Calculated properties

With DFT-HSE06, we obtain for a Zr atom (bonded to 6 O at 1.94 to 2.49 Å; 2.6 Å from the defect's centre; 0.5 Å into the amorphous ZrO2 from the interface) at an O vacancy (charge +2; 2.0 Å into the amorphous Al2O3 from the interface) in a stack of a-ZrO2-coated a-Al2O3 (remark: one small model of the interface; includes a wider rearrangement of the stack) an intrinsic-atomic-orbital (IAO) charge of Zr (ground state) of 1.66 e.